Calculated properties

Compound  System  Theory  Remark  Energy relative to the polar orthorhombic Pca2_1 film [meV per formula unit]
antipolar o-HfO2 (Pbca) with 6.25% of cation sites occupied by La and 6.25% by Nb  clamped to the polar phase's (001) plane at 0% biaxial strain, in its own lowest orientation, one quasi-random Hf28La2Nb2O64 cell  r2SCAN+rVV10  not checked against measurements  -15.5
t-Hf0.5Zr0.5O2:Sr (P42/nmc) with 3.12% Sr on the cation sublattice and 1.56% charge-compensating V_O on the O sublattice  clamped to the polar phase's (111) plane at +1% biaxial strain, in its own lowest orientation, one quasi-random Zr16Hf15SrO63 cell  PBEsol  the same calculation in r2SCAN+rVV10 missed its lab check  30.2
o-Hf0.5Zr0.5O2 (Pca2₁, polar)  clamped to the polar phase's (101) plane at -3% biaxial strain, in its own lowest orientation, one quasi-random Hf16Zr16O64 cell  r2SCAN  not checked against measurements  0.0
polar orthorhombic (Pca21) ZrO2 with Er on 6.25% of the cation sites and compensating vacancies on 1.56% of the O sites  clamped to the polar phase's (001) plane at -2% biaxial strain, in its own lowest orientation, one quasi-random Zr30Er2O63 cell  HSE06 on r2SCAN+rVV10 geometries  not checked against measurements  -22.2
ZrO2:Zn (3.12 cat%) in the monoclinic P21/c phase with compensating V_O on 1.56% of sites  clamped to the polar phase's (001) plane at +2% biaxial strain, in its own lowest orientation, one quasi-random Zr31ZnO63 cell  r2SCAN+rVV10  not checked against measurements  -64.5
t-HfO2:Ca (P42/nmc) with 6.25% Ca on the cation sublattice and 3.12% charge-compensating V_O on the O sublattice  clamped to the polar phase's (001) plane at +2% biaxial strain, in its own lowest orientation, one quasi-random Hf30Ca2O62 cell  r2SCAN  the same calculation in r2SCAN+rVV10 missed its lab check; the tetragonal cell is distorted, and is tetragonal only on average  6.3
HfO2:Be (3.12 cat%) in the monoclinic P21/c phase with compensating V_O on 1.56% of sites  clamped to the polar phase's (111) plane at -2% biaxial strain, in its own lowest orientation, one quasi-random Hf31BeO63 cell  LDA  not checked against measurements; the monoclinic phase is strongly distorted  -4.9
t-HfO2:Ba (P42/nmc) with 6.25% Ba on the cation sublattice and 3.12% charge-compensating V_O on the O sublattice  clamped to the polar phase's (001) plane at 0% biaxial strain, in its own lowest orientation, one quasi-random Hf30Ba2O62 cell  LDA  the same calculation in r2SCAN+rVV10 missed its lab check; the tetragonal cell is distorted, and is tetragonal only on average  13.9
ZrO2 with the antipolar Pbca structure  clamped to the polar phase's (101) plane at +1% biaxial strain, in its own lowest orientation  HSE06 on r2SCAN+rVV10 geometries  not checked against measurements  -2.8
O-deficient t-ZrO2 (P42/nmc) with 1.56% of O sites vacant and uncompensated  clamped to the polar phase's (111) plane at 0% biaxial strain, in its own lowest orientation, Zr32O63 cell  r2SCAN  the same calculation in r2SCAN+rVV10 missed its lab check  28.2
HfO2:Sc (6.25 cat%) in the monoclinic P21/c phase with compensating V_O on 1.56% of sites  clamped to the polar phase's (111) plane at -1% biaxial strain, in its own lowest orientation, one quasi-random Hf30Sc2O63 cell  HSE06 on r2SCAN+rVV10 geometries  not checked against measurements; the monoclinic phase is strongly distorted  -6.8
monoclinic P21/c phase of HfO2 with 3.12% uncompensated vacancies on the O sublattice  clamped to the polar phase's (001) plane at -2% biaxial strain, in its own lowest orientation, Hf32O62 cell  HSE06 on r2SCAN+rVV10 geometries  not checked against measurements  -49.1
HfO2:Y (6.25 cat%) in the monoclinic P21/c phase with compensating V_O on 1.56% of sites  clamped to the polar phase's (001) plane at +3% biaxial strain, in its own lowest orientation, one quasi-random Hf30Y2O63 cell  PBEsol  not checked against measurements  -112.6
polar orthorhombic (Pca21) Hf0.5Zr0.5O2 with Ba on 6.25% of the cation sites and compensating vacancies on 3.12% of the O sites  clamped to the polar phase's (001) plane at 0% biaxial strain, in its own lowest orientation, one quasi-random Hf15Zr15Ba2O62 cell  LDA  not checked against measurements  0.0